Computed values

TiHf4C5 [I4/m, No. 87], substitutional Ta on the Ti site (Ta_{Ti}), 1 out of 4 by PBEsol → DOS within ~0.4 eV of E_F 0.153 states/eV per atom